Q: What does r2SCAN+rVV10 give for SnBaSe2S in Pnma?
A: The density is 5.52 g/cm³, the energy above competing phases is 16 meV/atom and the cohesive energy is 4.12 eV/atom.

Q: What does r2SCAN+rVV10 give for CuBa2O2Br in R-3m?
A: The formation energy is -2.28 eV per atom.

Q: What does r2SCAN+rVV10 give for V4K2O11 in C2/m?
A: The net magnetic moment is 0.00 μB per atom.

Q: What does r2SCAN give for ZnPbF6 in R-3?
A: The formation energy is -2.29 eV per atom.

Q: What does r2SCAN+D4 give for As5N2S8Cl5 in P1?
A: The calculated band gap is 1.13 eV.

Task: estimate the r2SCAN result for KSbB2O6 in Cc.
Answer: density 3.75 g/cm³, energy above competing phases -14 meV/atom and cohesive energy 5.50 eV/atom

Task: estimate the r2SCAN+rVV10 result for CoRbO2 in Ima2.
Answer: calculated band gap 0.32 eV

Q: What does PBE+U linear response, mean field give for spinel MnFe2O4 in Fd-3m (transition: Curie)?
A: The mean-field Curie temperature by linear response is 606 K.

When GeP (tetragonal high-pressure phase (distorted NaCl), quenched, I4mm) is measured, the density is 4.9 g/cm³ (X-ray density).
Q: What does r2SCAN give for monoclinic germanium phosphide?
A: The density is 3.78 g/cm³, the energy above competing phases is -13 meV/atom and the cohesive energy is 3.66 eV/atom.

Q: What does r2SCAN+U give for iron antimonate in I4_1/a?
A: The net magnetic moment is 0.00 μB per atom.

Q: What does r2SCAN give for calcium magnesium orthosilicate in C2/c?
A: The net magnetic moment is 0.00 μB per atom.

Task: estimate the r2SCAN result for Ir4Mn2LaSi2 in I4/mmm.
Answer: density 12.34 g/cm³, cohesive energy 6.18 eV/atom and states at Fermi level 0.252 per eV per atom

Q: What does r2SCAN+U give for ReV2O6 in P4_2/mnm?
A: The volume is 10.4 Å³ per atom.

Q: What does r2SCAN+rVV10 give for MgBiO2Cl in Amm2?
A: The formation energy is -2.02 eV per atom.

Task: estimate the PBE result for UMo7 in Im-3m.
Answer: density 11.42 g/cm³, energy above competing phases 88 meV/atom, cohesive energy 6.22 eV/atom and states at Fermi level 0.87 per eV per atom

Task: estimate the r2SCAN result for Co2MnB in Pnma.
Answer: volume 9.8 Å³ per atom